DFT results

C28H12F4N4O2S2 in P-1, at 2 GPa | DFT (LDA) | theoretical minimum vertical band gap: 0.296 eV
Al4BPAs4 in Imm2, in the unit cell of Ga4BPAs4 | DFT (PBEsol) | theoretical minimum vertical band gap: 0.493 eV
CaNiF6 in R-3, biaxial ε∥ = +2.4%, (11-20) plane | DFT (LDA) | theoretical minimum vertical band gap: 1.534 eV
dehydroxylated pyrophyllite (Al2Si4O11) in P-1 | HSE06+D3 | theoretical minimum vertical band gap: 6.152 eV | mh* (harmonic average over directions): 3.987 m0
KLaO2 in P63/mmc, at 10 GPa | DSH | theoretical minimum vertical band gap: 6.617 eV
AlB2N3 in C2/m, under an applied pressure of 1.5 GPa | DFT (LDA) | theoretical minimum vertical band gap: 3.050 eV
cubic hafnium(IV) nitride, [111] axis strained uniaxially by -2.4% | hybrid DFT (HSE06) | theoretical minimum vertical band gap: 1.954 eV | mh* (harmonic average over directions): 0.524 m0 | strain energy Es: 6.438 meV per atom | σ_uniaxial (tensile > 0): -8.117 GPa [experiment: unstrained Hf3N4 (cubic (c-Hf3N4), I-43d): band gap 1.8 eV]
InGaAl4Sb4P2 in Cm | DFT (r2SCAN) | theoretical minimum vertical band gap: 0.400 eV